Calculations on Hf3Ir2CuInSb2 [Imm2] with DFT (r2SCAN) yield a total magnetic moment per atom of 0.0 μB/atom.

Calculations on RbBiTe2 [R-3m] with DFT (r2SCAN) yield a total magnetic moment per atom of 0.0 μB/atom.

With DFT (r2SCAN), we obtain for Zr3TlP2S2 [R-3m] a total magnetic moment per atom of 0.0 μB/atom.

With DFT (PBEsol), we obtain for the La-Au compound La2Au [Pnma] a total magnetic moment per atom of 0.0 μB/atom.

With r2SCAN+rVV10, we obtain for potassium iridium phosphide (K3Ir4P4) [I4/mmm] a total magnetic moment per atom of 0.0 μB/atom.

Calculations on lithium nickel zinc phosphide (Li24NiZn7P4) [P3m1] with DFT (PBEsol) yield a total magnetic moment per atom of 0.0 μB/atom.

Calculations on PbSbF7 [P21/c] with DFT (r2SCAN) yield a total magnetic moment per atom of 0.0 μB/atom.

With r2SCAN+rVV10, we obtain for indium tungsten nitride (In4W6N9) [R3m] a total magnetic moment per atom of 0.0 μB/atom.